DFT results

Compound & System & Method & Remark & Vertical charge transition level above the VBM of amorphous Si3N4 (charge +1 → 0) [eV] & Franck-Condon relaxation energy in charge state 0 after the vertical transition from +1 [eV] & ΔQ = (Σ m_i ΔR_i²)^½ between charge states +1 and 0 [amu^½ Å] \\
\hline
missing O atom near the SiO2-on-Si3N4 interface & 5.1 Å deep in the a-SiO2 layer measured from interface 1, bonded to 2 Si & HSE06 & one site in one model; a metastable level; includes a wider rearrangement of the stack; this method missed its lab check; includes rebonding & 4.10 & 3.11 & 18.0 \\